the reaction Al(CH3)2* + MoO2Br2* → Al(CH3)2Br* + MoO2Br* on Mo(111) / r²SCAN+rVV10//rev-vdW-DF2 (remark: this method puts whole depositions too far uphill) / energy of reaction with all species adsorbed separately -0.36 eV
reaction WBr2* + H* → WBr* + HBr* on Si-terminated tetragonal WSi2(112) / optB88-vdW//rev-vdW-DF2 (remark: this method puts whole depositions too far uphill) / energy of reaction with all species adsorbed separately 1.59 eV
the reaction iPr-amd* → CH3CH(CH3)NC(CH3)NC(CH3)CH3* + H* on Co/Si-terminated CoSi(100), iPr-amd: N,N'-diisopropylacetamidinate / r²SCAN+rVV10//rev-vdW-DF2 (remark: not checked against measurements; the slab's lower magnetic state isn't used) / energy of reaction with all species adsorbed separately 0.26 eV
beta-Si3N4 (0001) with 6.0 OH and 6.0 NH groups per nm², reaction O-H* + Hf(NO3)4 → O-Hf(NO3)3* + HNO3, A = 1.50 nm² per cell / HSE06-D3(BJ)//r²SCAN+rVV10 (remark: not checked against measurements; the slab has a lower form) / final-state energy with products adsorbed, relative to reactants at infinite separation -0.62 eV / overall reaction energy, separated reactants to separated products -0.10 eV / ΔE_rxn (separated reactants → separated products, surface annealed) -0.23 eV / E_des of the gaseous product 0.52 eV
disordered RuO2 layer on Ru(0001), with 3.8 OH per nm² (a model of ruthenium's native oxide), reaction HfCl4 → HfCl3* + Cl* at a full inhibitor layer of aniline (bound by aniline + OH* → C6H6N* + H2O; 3.8 per nm²), less one molecule per cell,, 1.57 nm² cell / optB88-vdW//r²SCAN+rVV10 (remark: not checked against measurements; its electronic state is in doubt; one patch of a glass that a learned potential made) / final-state energy with products adsorbed, relative to reactants at infinite separation -2.81 eV
the reaction CH3C(CH3)CHC(CH3)CH3* → Hdmpd* + H* on Ru(10-11), Hdmpd: 2,4-dimethyl-1,3-pentadiene / rev-vdW-DF2 (remark: not checked against measurements) / energy of reaction with all species adsorbed separately -0.75 eV
dried amorphous SiO2, with strained, exposed Si and 1.4 free OH per nm², reaction O-H* + AsH3 → O-AsH2* + H2, 1.45 nm² cell / optB88-vdW//r²SCAN+rVV10 (remark: not checked against measurements; one patch of a glass that a learned potential made; the slab has a lower form) / final-state energy with products adsorbed, relative to reactants at infinite separation 0.01 eV / overall reaction energy, separated reactants to separated products 0.05 eV / E_des of the gaseous product 0.04 eV
the reaction Co(CH2CHCH2)(CO)* → Co(CH2CHCH2)* + CO* on Si-terminated CoSi2(111) / RPBE//rev-vdW-DF2 (remark: this method puts whole depositions too far uphill) / energy of reaction with all species adsorbed separately -0.60 eV